{"compound": "HfCuAl", "space_group": "Immm, orthorhombic", "method": "HSE06 hybrid DFT", "computed band gap [eV]": 0.00}
{"compound": "W₂RuIr", "space_group": "I4/mmm, tetragonal", "method": "r2SCAN meta-GGA", "theoretical density [g/cc]": 18.53, "mean NN distance [angstrom]": 2.749, "unit-cell edge length a [angstrom]": 3.917, "c [angstrom]": 7.718, "mean bond length between the Ir site and its 12 nearest neighbours [angstrom]": 2.756}
{"compound": "Ga₂AlP₂As", "space_group": "Cm, monoclinic", "method": "r2SCAN meta-GGA", "computed band gap [eV]": 1.79}
{"compound": "sulfurous dichloride", "space_group": "P2₁/m, monoclinic", "system": "at 2 GPa", "method": "rVV10", "remark": "without LO-TO splitting", "highest Γ-point phonon frequency [cm-1]": 1176}
{"compound": "BaAlP₂O₈", "space_group": "P3̄m1, trigonal", "method": "r2SCAN meta-GGA", "min. optical phonon freq. at Γ (imag. as negative) [cm-1]": 23.76}
{"compound": "Cs₂KInBr₄", "space_group": "P2/m, monoclinic", "method": "TASK", "computed band gap [eV]": 4.78}
{"compound": "Nb₄V₂C₃", "space_group": "P31m, trigonal", "method": "optB88-vdW", "average volume per atom [Å³/atom]": 13.1}
{"compound": "CGeSi₆", "space_group": "Cm, monoclinic", "method": "MACE-MPA-0 (machine-learned potential)", "min. optical phonon freq. at Γ (imag. as negative) [cm-1]": 101.7}
{"compound": "Rb₃TeF", "space_group": "Pm3̄m, cubic", "system": "+1% biaxial strain in the (001) plane", "method": "PET-OMAD-S (machine-learned potential)", "remark": "without LO-TO splitting", "highest Γ-point phonon frequency [cm-1]": 182}
{"compound": "NbAu₂", "space_group": "Cmcm, orthorhombic", "method": "rSCAN", "remark": "doubtful: it includes the strain energy of another functional's geometry", "E_form [eV per atom]": -0.10}
{"compound": "Ba₃Li₂Zn", "space_group": "P4/mmm, tetragonal", "method": "DFT (PBEsol)", "elastic modulus C33 [GPa]": 18.07, "elastic modulus C44 [GPa]": 12.01, "ħω_p (directional average) [eV]": 2.988, "basal-plane Drude plasma energy ħω_p [eV]": 3.046, "bare c-axis plasma frequency ωp,c [eV]": 2.870, "ρ × λ (directional average) [10⁻¹⁶ Ω m²]": 18.20}
{"compound": "In4GaAs5", "space_group": "Imm2", "method": "PET-OMat-S (machine-learned potential)", "average volume per atom [Å³/atom]": 28.4}
{"compound": "Fe₃Al₂Pb", "space_group": "P3̄m1, trigonal", "method": "PET-OMat-S (machine-learned potential)", "E_form [eV per atom]": 0.15}
{"compound": "CaHg₃F₈", "space_group": "Pm3̄m, cubic", "method": "r2SCAN meta-GGA", "bulk modulus [GPa]": 102}
{"compound": "ordered Mo₀.₂₅W₀.₇₅", "space_group": "Immm, orthorhombic", "system": "+2% biaxial strain in the (010) plane, other dimensions held", "method": "HSE06 hybrid DFT", "average DOS within approximately ±0.2 eV of the Fermi level [states/eV per atom]": 0.344, "mean Fermi speed [10⁵ m/s]": 8.266, "elastic strain energy [meV/atom]": 27.84, "mean in-plane stress σ∥ (positive = tensile) [GPa]": 13.60}
{"compound": "Sr₂Ag", "space_group": "Pnnm, orthorhombic", "system": "at 4 GPa", "method": "HSE06 hybrid DFT", "remark": "without LO-TO splitting", "highest Γ-point phonon frequency [cm-1]": 153}
{"compound": "ScAg3As2O8", "space_group": "C2/m", "method": "SevenNet-0 (machine-learned potential)", "E_form [eV per atom]": -1.33}
{"compound": "SrAu₃", "space_group": "R3̄m, rhombohedral", "system": "on the lattice of SrZn3", "method": "r2SCAN meta-GGA", "resistivity–mean free path product in the basal plane [10⁻¹⁶ Ω m²]": 18.44, "out-of-plane (c-axis) ρλ product [10⁻¹⁶ Ω m²]": 47.38}
{"compound": "Zr₃Ir₂AgAl₃", "space_group": "P6̄2m, hexagonal", "method": "r2SCAN meta-GGA", "E_form [eV per atom]": -0.76}
{"compound": "ordered Na₁.₅Li₀.₅Se", "space_group": "P4̄m2, tetragonal", "method": "BEEF-vdW", "remark": "doubtful", "harmonic average of the effective mass of holes over crystal directions [m_0]": 0.797}
{"compound": "WAl₃", "space_group": "P4/mmm, tetragonal", "method": "HSE06 hybrid DFT", "remark": "doubtful", "average DOS within approximately ±0.2 eV of the Fermi level [states/eV per atom]": 0.324, "mean Fermi speed [10⁵ m/s]": 7.082}
{"compound": "ordered ZnS₀.₅Se₀.₅", "space_group": "P3m1, trigonal", "system": "+2.25% uniaxial strain along [0001], other dimensions held", "method": "HSE06 hybrid DFT", "computed band gap [eV]": 2.50}
{"compound": "zinc tin trioxide", "space_group": "C2/m, monoclinic", "method": "r2SCAN meta-GGA", "remark": "doubtful", "harmonic average of the effective mass of holes over crystal directions [m_0]": 2.963}
{"compound": "Lu4C3", "space_group": "I-43d", "method": "DFT (PBEsol)", "E_form [eV per atom]": -0.40}
{"compound": "CaAg₂SiTe₄", "space_group": "I4̄2m, tetragonal", "method": "DFT-LDA", "computed minimum vertical band gap [eV]": 1.006}
{"compound": "ordered MgS₀.₅Se₀.₅", "space_group": "R3̄m, rhombohedral", "system": "-0.5% biaxial strain in the (0001) plane", "method": "HSE06 hybrid DFT", "computed minimum vertical band gap [eV]": 3.723, "elastic strain energy [meV/atom]": 0.544, "mean in-plane stress σ∥ (positive = tensile) [GPa]": -0.824}
{"compound": "Bi4SeTe5", "space_group": "R-3m", "system": "+1.6% uniaxial strain along [1-100]", "method": "rVV10", "remark": "doubtful: the gap is so narrow that the bands may be crossed or inverted", "computed band gap [eV]": 0.11}
{"compound": "InAl4As2Sb3", "space_group": "Cm", "system": "-2% uniaxial strain along [010]", "method": "HSE06 hybrid DFT", "unit-cell edge length a [angstrom]": 14.15, "length of lattice vector b [angstrom]": 4.188, "c [angstrom]": 10.52, "theoretical density [g/cc]": 4.496, "mean NN distance [angstrom]": 2.561, "minimum first-shell coordination distance d_min of In [angstrom]": 2.759}
{"compound": "Cd7HgTe8", "space_group": "P3m1", "method": "HSE06 hybrid DFT", "computed band gap [eV]": 1.14}
{"compound": "NaRa2O6I", "space_group": "Fm-3m", "method": "DFT-LDA", "computed band gap [eV]": 2.23}
{"compound": "ordered K₁.₅Na₀.₅S₂O₅", "space_group": "Pm, monoclinic", "method": "DFT (PBEsol)", "theoretical density [g/cc]": 2.387, "mean NN distance [angstrom]": 1.752, "unit-cell edge length a [angstrom]": 6.838, "length of lattice vector b [angstrom]": 5.966, "c [angstrom]": 7.458, "lattice angle β of the conventional cell [degrees]": 101.6}
{"compound": "Co₂AgAl", "space_group": "P3m1, trigonal", "method": "EAM (force field)", "min. optical phonon freq. at Γ (imag. as negative) [cm-1]": 71.42}